DFT results

crystal, case, theory, remark, log10(R_Cu(111)/R_SiOCH) for uptake at 150 °C, log10(R_Cu(111)/R_SiOCH) for uptake at 250 °C, log10(R_Cu(111)/R_SiOCH) for uptake at 350 °C
"bare Cu(111) versus methylated amorphous SiO2 (a model of SiOCH), with 2.8 Si-CH3 and 1.4 OH per nm²", "initial uptake of HfCl4 after the inhibitor acetylacetone (enol) (100 Pa; a full layer wherever it stays), precursor at 10 Pa", transition-state theory on r2SCAN+rVV10 (no better than guessing on published processes), "this method missed its lab check on sticking probabilities; first steps on ideal surfaces, not a film's selectivity; one patch of a glass that a learned potential made; the slab may have a lower form; this approach missed its lab check on selectivity; uptake on Cu(111) may be too high", 0.7, 1.4, 1.8